Calculated properties

amorphous Sb11Ge10Se67Te12 / r²SCAN+rVV10 (remark: a learned potential made the glass; this method failed its lab check; its conductivities tend to be low) / Allen-Feldman thermal conductivity at 300 K: 0.138 W/mK / D_th at 300 K: 0.109 mm²/s
non-crystalline germanium-sulfur (35 at.% Ge and 65 at.% S) / r²SCAN+rVV10 (remark: a learned potential made the glass; this method failed its lab check; its conductivities tend to be low) / Allen-Feldman thermal conductivity at 300 K: 0.232 W/mK / D_th at 300 K: 0.176 mm²/s
non-crystalline Al23.7La9.7Ti5.4O61.1 / r²SCAN+rVV10 (remark: a learned potential made the glass; this method failed its lab check; its conductivities tend to be low) / Allen-Feldman thermal conductivity at 300 K: 0.996 W/mK / D_th at 300 K: 0.431 mm²/s
non-crystalline Sn16.1Ga14.6Zn7.7O61.7 / r²SCAN+rVV10 (remark: a learned potential made the glass; this method failed its lab check; its conductivities tend to be low) / Allen-Feldman thermal conductivity at 300 K: 0.835 W/mK / D_th at 300 K: 0.326 mm²/s
non-crystalline Al27.4Ca8B6.7O54.9N2.9 / r²SCAN+rVV10 (remark: a learned potential made the glass; this method failed its lab check; its conductivities tend to be low) / Allen-Feldman thermal conductivity at 300 K: 1.09 W/mK / D_th at 300 K: 0.483 mm²/s
amorphous Si57H26N17 at 2.455 g/cm³ / r²SCAN+rVV10 (remark: a learned potential made the glass; this method failed its lab check; its conductivities tend to be low) / Allen-Feldman thermal conductivity at 300 K: 0.703 W/mK / D_th at 300 K: 0.359 mm²/s
non-crystalline Al23Y11.3Hf4.7O60.9 / r²SCAN+rVV10 (remark: a learned potential made the glass; this method failed its lab check; its conductivities tend to be low) / Allen-Feldman thermal conductivity at 300 K: 0.976 W/mK / D_th at 300 K: 0.407 mm²/s
non-crystalline Nb15.1Ta13.4O71.4 / r²SCAN+rVV10 (remark: a learned potential made the glass; the cells have voids; this method failed its lab check; its conductivities tend to be low) / Allen-Feldman thermal conductivity at 300 K: 0.664 W/mK / D_th at 300 K: 0.322 mm²/s